Calculated properties

According to DFT (PBEsol), a film with its surfaces parallel to the (110) planes of BaCaZn (around 11 angstroms thick, outermost barium swapped out for lanthanum) has an average distance from each atom to its closest neighbor of 3.115 Å, a geometric thickness (center to center of the outermost atoms) of 8.410 Å and a first-neighbor distance from a substitutional site to the film's host atoms of 3.073 Å.

At the DFT (PBEsol) level, a neutral Mg interstitial in Sr2MgAu3Ga4 (P-4m2) (30-atom cell, from the pure elements) shows an E$_f$ of 1.75 eV.

At the HSE06 hybrid DFT level, a neutral missing O atom (site 4 of 4) in orthorhombic Ba$_2$SrTi$_3$O$_9$ (Cmm2, no. 35) (supercell of 30 atoms) (remark: doubtful: the moment doesn't fit the electron count, so bands are partly filled on this k-mesh) shows a theoretical largest spacing between adjacent energy levels near the Fermi level of 2.570 eV, a theoretical HOMO-LUMO gap of 0.000 eV, a total magnetization of the cell of 1.75 μ_B and a largest local spin magnetic moment μ$_{spin}$ of 0.234 μ_B.

At the r2SCAN meta-GGA level, a S dopant on a Se site in tetragonal Sr$_5$Se$_4$Te (I4/m, no. 87) (1 out of 16) shows a substitution energy of -0.11 eV.

According to MACE-MPA-0 (machine-learned potential), hexagonal Ca$_3$SeC$_3$(11$\bar{2}$0) (P$\bar{6}$m2, no. 187) (4.0 Å thick film) has a surface formation energy of 0.61 J/m².

At the rigid-ion Morse (force field) level, Ba3Sr2CaO6 (P-62m) shows a bulk modulus B$_0$ of 67 GPa.

According to MS1, tetragonal Hf$_2$TaRu(110) (P4/mmm, no. 123) (11.3 Å thick film) has a density of states N(E) averaged over approximately E$_F$ ± 0.2 eV of 0.912 states/eV per atom.

At the SevenNet-l3i5+D3(BJ) (machine-learned potential) level, a two-dimensional (2D) nanosheet of trigonal TeP$_2$O$_6$F$_2$ (P$\bar{3}$, no. 147) (1-layer-thick film) shows a cleavage energy E$_{cl}$ of 0.26 J/m².

At the HISS level, orthorhombic K$_2$TlCl$_3$(001) (Immm, no. 71) (6.7 Å thick film) shows an electron affinity (EA) of 1.06 eV.

At the HSE06 hybrid DFT level, rhombohedral Ni$_2$CuAl$_4$(11$\bar{2}$0) (R3m, no. 160) (4.1 Å thick film) (remark: doubtful: it includes the strain energy of another functional's geometry) shows a surface formation energy of 1.44 J/m².

According to HSEsol, a C dopant on a N site (site 1 of 3) in hexagonal ZrNb$_2$N$_3$ (P$\bar{6}$m2, no. 187) (1 out of 24) has a density of states N(E) averaged over approximately E$_F$ ± 0.4 eV of 0.222 states/eV per atom.

According to PET-OMAD-S (machine-learned potential), a neutral missing Hg atom in tetragonal Cu$_2$HgSiSe$_4$ (I$\bar{4}$2m, no. 121) (32-atom cell, μ$_i$ = μ$_i$(pure element)) has an E$_f$ of 0.76 eV.